With r2SCAN+rVV10 with HSE06 band edges, we obtain for cubic SiGe(110) with an orthorhombic Ga(001) overlayer (remark: this method failed a lab check: a barrier's change between two metals on one substrate) an n-type barrier height of 0.905 eV and a p-type barrier height of 0.103 eV.
With r2SCAN+rVV10 with HSE06 band edges, we obtain for tetragonal K2HgO2(110) with an orthorhombic PtSi(011) overlayer (remark: this method failed a lab check: a barrier's change between two metals on one substrate) an n-type barrier height of 0.756 eV and a p-type barrier height of 2.53 eV.
With r2SCAN+rVV10 with HSE06 band edges, we obtain for TiO2(110) (P42/mnm) with a cubic Al(111) overlayer, fit 3 (remark: this method failed a lab check: a barrier's change between two metals on one substrate) an n-type barrier height of 0.375 eV and a p-type barrier height of 3.00 eV.
With r2SCAN+rVV10 with HSE06 band edges, we obtain for trigonal SiO2(10-10) with a tetragonal Ir3Si(101) overlayer (remark: this method failed a lab check: a barrier's change between two metals on one substrate) an n-type barrier height of 4.01 eV and a p-type barrier height of 3.85 eV.
With r2SCAN+rVV10 with HSE06 band edges, we obtain for trigonal La2O3(0001) with an orthorhombic Pd3Te2(110) overlayer (remark: this method failed a lab check: a barrier's change between two metals on one substrate) an n-type barrier height of 2.93 eV and a p-type barrier height of 2.35 eV.
Calculations on Pm-3n V3Sn(111) on Fm-3m Cs2ZrCl6(111) with r2SCAN+rVV10 with HSE06 band edges (remark: this method failed a lab check: a barrier's change between two metals on one substrate) yield an n-type barrier height of 0.723 eV and a p-type barrier height of 4.20 eV.
Calculations on Pt3Sn(111)/fluorite-structured PbF2(111) with r2SCAN+rVV10 with HSE06 band edges yield an n-type barrier height of 2.77 eV.
Calculations on monolayer MoS2 on Cr(110) with r2SCAN+rVV10 with HSE06 band edges (remark: the sheet didn't stay whole; this method failed a lab check: a barrier's change between two contacts, against spectra) yield an n-type barrier height of 0.858 eV and a p-type barrier height of 1.22 eV.
Calculations on ZnTe(001) with a Ho overlayer with r2SCAN with HSE06 band edges (remark: this method failed a lab check: a barrier's change between two contacts on one III–V crystal; this method failed a lab check: a barrier's change between two nitrides or other such compounds on Si or Ge; 4f levels left out) yield an n-type barrier height of 0.624 eV and a p-type barrier height of 1.34 eV.
With r2SCAN+rVV10 with HSE06 band edges, we obtain for P42/mnm TaO2(100) on Pnma LaBO3(011) (remark: this method failed a lab check: a barrier's change between two metals on one substrate) an n-type barrier height of 5.31 eV and a p-type barrier height of 1.42 eV.
With r2SCAN+rVV10 with HSE06 band edges, we obtain for TiN(001)/rhombohedral perovskite-structured LaAlO3(11−20) an n-type barrier height of 0.713 eV.
Calculations on monoclinic LiTa3O8(010) with a hexagonal Re(10-10) overlayer with r2SCAN+rVV10 with HSE06 band edges (remark: this method failed a lab check: a barrier's change between two metals on one substrate) yield an n-type barrier height of 0.527 eV and a p-type barrier height of 4.38 eV.
Calculations on Fm-3m Yb(100) on Pnma CuSbS2(100) with r2SCAN+rVV10 with HSE06 band edges (remark: this method failed a lab check: a barrier's change between two metals on one substrate) yield an n-type barrier height of 0.667 eV and a p-type barrier height of 0.973 eV.
Calculations on cubic ScPtSb(110) with a cubic LaBi(100) overlayer with r2SCAN+rVV10 with HSE06 band edges (remark: this method failed a lab check: a barrier's change between two metals on one substrate) yield an n-type barrier height of 0.871 eV and a p-type barrier height of -0.0937 eV.
With r2SCAN+rVV10 with HSE06 band edges, we obtain for I41/amd Sn(110) on Fm-3m BaF2(110) (remark: this method failed a lab check: a barrier's change between two metals on one substrate) an n-type barrier height of 3.49 eV and a p-type barrier height of 5.34 eV.
With r2SCAN+rVV10 with HSE06 band edges, we obtain for trigonal SiO2(01-11) with a cubic ScAl3(110) overlayer (remark: this method failed a lab check: a barrier's change between two metals on one substrate) an n-type barrier height of 2.65 eV and a p-type barrier height of 5.22 eV.